Simulation summary

1. cubic zirconium nitride (Fm-3m, no. 225), diffusion of interstitial O: r²SCAN + harmonic transition-state theory (remark: not checked against measurements; most of the impurity would be trapped at vacancies, so a measured diffusivity would be lower) log10 of the diffusion coefficient in m²/s at 100 °C -37.6, log10 of the diffusion coefficient in m²/s at 400 °C -23.4, log10 of the diffusion coefficient in m²/s at 800 °C -16.8, effective activation energy of diffusivity, −kB d(ln D)/d(1/T), at 400 °C 2.36 eV, common logarithm of the diffusion frequency factor D₀ in m²/s at 400 °C -5.7
2. wurtzite AlN (P63mc), Hf on Al's site next to interstitial H, in its lowest form at each charge: HSE06 hybrid DFT (remark: not checked against measurements) formation energy relative to the unstrained crystal at -1.5% hydrostatic volume strain, defect charge 0 220 meV, formation energy relative to the unstrained crystal at +1.5% hydrostatic volume strain, defect charge 0 -213 meV, formation enthalpy change of the defect in charge state 0 with -2% equibiaxial strain in the (001) plane 438 meV, formation enthalpy change of the defect in charge state 0 with +2% equibiaxial strain in the (001) plane -455 meV, change in defect formation energy at -1% strain under uniaxial stress along [100] for charge state 0, most favorable orientation 59 meV, change in defect formation energy at +1% strain under uniaxial stress along [100] for charge state 0, most favorable orientation -91 meV
3. amorphous GaZnO_x (Ga/Zn = 1/5), O atom (bonded to 4 Zn at 1.88 to 2.08 Å) (the higher in coupling of 2 such), melt-quench model no. 4, without defects: LAK on r²SCAN geometries (remark: such values missed their lab check; a learned potential made the glass) ¹⁷O quadrupole coupling constant (C_Q) 3.84 MHz
4. diamond cubic Si (Fd-3m), Pt on Si's site next to Sb on Si's site, charge 0, spin 1/2, about Cs symmetry, nucleus: Si with 4 Si at 2.35 to 2.37 Å, 3.85 Å from the atom with the most spin, mean of 2 alike: PBEsol on HSE06 geometries (remark: the isotropic part lacks core polarization) Fermi-contact hyperfine coupling a for silicon-29 -28.8 MHz, ²⁹Si anisotropic hyperfine parameter b (with A∥ = a + 2b) -3.76 MHz
5. gaseous SbS2, name: antimony disulfide: binary-encounter-Bethe (BEB) theory on Hartree-Fock orbitals with an ωB97M-V threshold (remark: this method missed its lab check; its ionization threshold is unsure) peak value of the total electron ionisation cross-section Q_ion 12.0 Å²
6. cubic ordered AlSb₀.₁₂₅As₀.₈₇₅ (F-43m, no. 216), S_As, ordered alloy, 24g Wyckoff site, 4-fold Al coordination, average bond length 2.47 Å: HSE06 + a hydrogenic model with r²SCAN's band mass (remark: this method missed its lab check) ε(+/0) − Ev 1.63 eV, donor ionization energy (+/0) 0.03 eV
7. monoclinic HfO2 (P21/c), Si on Hf's site next to a vacancy of O, on the O site with 3 Hf neighbours at a mean 2.08 Å, net spin 1 μB at charge +1 and 0 μB at charge 0, in a metastable form at charge 0: r2SCAN meta-GGA (remark: one charge is never the lowest (negative U); the host also self-traps holes; such energies were too low in their lab check) Eem^vert (h⁺ capture, initial q = 0) 2.04 eV
8. C out-diffusion at the Mo(100) surface, 1.3 C nm⁻², initial state: lowest-energy site 2.15–4.3 Å deep, final state: lowest-energy site ≤ 2.15 Å deep: BEEF-vdW + harmonic transition-state theory on rescaled rev-vdW-DF2 geometries and vibrations (remark: the same calculation in rev-vdW-DF2 missed its lab check) lg(k/s⁻¹) at 200 °C -1.8, lg(k/s⁻¹) at 300 °C 0.8, lg(k/s⁻¹) at 400 °C 2.7
9. second intermediate in the aqueous cleavage of the Mo-O bond of MoO₂(OH)-OMoO₂OH (a cluster model of MoO₃) by H₂O₂ (keeping its O-O bond), 3 further explicit waters, etchant at 1 mol/L, a path on which the metal first binds the new group; at this point: with the bond whole and a new group other than water on the metal: B3LYP-D4/C-PCM distance between the central Mo and the leaving O 1.927 angstrom
10. zinc-blende GaAs (F-43m), Sn on Ga's site next to interstitial H, charge +1, spin 1/2, about C3v symmetry: PBEsol on HSE06 geometries (remark: this charge is never the stable one) net spin magnetization summed over all As sites 0.48 electrons, net spin magnetization summed over all Ga sites 0.16 electrons, net spin magnetization summed over all H sites 0.10 electrons, net spin magnetization summed over all Sn sites 0.25 electrons
11. ZrO₂:Nd (Pca2₁, 6.25% cation-site substitution, 1.56% of O sites vacant for charge balance), Zr₃₀Nd₂O₆₃ SQS (one configuration), (111) film strained biaxially by -2%, collective polarization reversal, anions crossing the cation planes, Pbcm-mediated: HSE06 on r²SCAN+rVV10 geometries (remark: not checked against measurements) ferroelectric switching barrier 146.5 meV per formula unit
12. zinc-blende indium phosphide (F-43m, no. 216), (P_In + Sn_In) complex, charge +1, Cs symmetry, local vibrational mode: the 10th highest of 11, in a phonon gap: r2SCAN meta-GGA (remark: its lab check passed, but had no case like this) ν_harm 191 cm^-1
13. gaseous InCl(AsH3), name: (arsine)chloroindium: binary-encounter-Bethe (BEB) theory on G0W0 levels//ωB97X-D3(BJ) (remark: not checked against measurements) electron collisional ionisation rate coefficient in a Maxwellian plasma with kT_e = 2 eV 6.4e-16 m³/s, electron collisional ionisation rate coefficient in a Maxwellian plasma with kT_e = 3 eV 4.6e-15 m³/s, electron collisional ionisation rate coefficient in a Maxwellian plasma with kT_e = 5 eV 2.6e-14 m³/s, electron collisional ionisation rate coefficient in a Maxwellian plasma with kT_e = 10 eV 1.2e-13 m³/s
14. Al(111) with no preadsorbed species, band of the symmetric C-H stretch of CH3 bonded to Si (3 modes per cell) at the reacting site before the step SiMe3* → SiMe2* + Me* (earlier: SiMe3(NMe2) dissociates at its bond to NMe2), A_cell = 1.1 nm²: rev-vdW-DF2 (remark: such values missed their lab check in r2SCAN+rVV10) mean harmonic wavenumber weighted by IR intensity 2919 cm^-1
15. monoclinic BiSbTe₃ (P2/m, no. 10), Ba_Sb, chemically ordered alloy: r²SCAN+rVV10 Bader charge on Ba for defect charge state q = -1 1.33 e
16. tetragonal tantalum (P4₂/mnm, no. 136), diffusion of interstitial He: r²SCAN+rVV10 on rescaled r²SCAN geometries (remark: not checked against measurements) activation energy for migration along [001] neglecting zero-point energy 0.50 eV, ZPE-corrected migration barrier in the [001] direction (ZPE from r2SCAN) 0.47 eV